Calculated properties

| compound | space group | functional | lowest q = 0 optical phonon frequency ν_opt (minus sign if imaginary) [cm-1] |
|---|---|---|---|
| Pt2NiCu3 | C2/m | PET-OMat-S (machine-learned potential) | 83.02 |
| MoZnInF6 | #149 | DFT (PBEsol) | 57.83 |
| Li2CaBr4 | #12 | PET-MAD-S 1.6+D3(BJ) (machine-learned potential) | 45.55 |
| InGaSe3 | #11 | PET-OMAD-S+D3(BJ) (machine-learned potential) | 30.45 |
| TaCrAlC | P63mc | PET-OMat-S (machine-learned potential) | 67.14 |
| TiRhCoZn | #216 | PET-OMat-S (machine-learned potential) | 201.9 |
| Pt8Ag | #162 | SevenNet-l3i5 (machine-learned potential) | 68.32 |
| ZrTiFe2 | #123 | EAM (force field) | 160.8 |
| Nb2W4Mo3 | #164 | PET-OMAD-S (machine-learned potential) | 102.8 |
| Cd4ZnSe5 | #160 | DFT (PBEsol) | 24.68 |
| MoRuNi | P21/m | PET-OMat-S (machine-learned potential) | 136.6 |
| YGeS | #139 | PET-OMat-S (machine-learned potential) | 38.69 |